crystal  space group  case  functional  remark  ²⁷Al Fermi contact coupling A_iso [MHz]  ²⁷Al dipolar hyperfine coupling b (A_∥ = a_iso + 2b) [MHz]
corundum (alumina)  -  point defect Ir_Al, charge -3, spin 1/2, about C1 symmetry, nucleus: Al with 6 O at 1.84 to 1.97 Å, 4.44 Å from the atom with the most spin  HSE06  this charge is never the stable one; the isotropic part lacks core polarization  22.7  1.48
wurtzite aluminum nitride  P6_3mc  V_N-Ge_Al, charge -3, spin 1/2, about Cs symmetry, nucleus: Al with 3 N at 1.90 to 1.93 Å and 1 Ge at 2.34 Å, 2.34 Å from the atom with the most spin, mean of 2 alike  DD-PBE0 on HSE06 geometries  the isotropic part lacks core polarization  102  9.60